Computed values

Formula	System	Functional	Shortest O_ads–Al_surf bond distance [Å]	Largest change in d(O–O) from the free to the adsorbed molecule [Å]
O2 adsorbed on hydroxylated α-Al2O3(1-102), with 4.1 terminal OH and 4.1 bridging OH per nm²	coverage 0.82 per nm², intact	r²SCAN+rVV10	2.25	0.002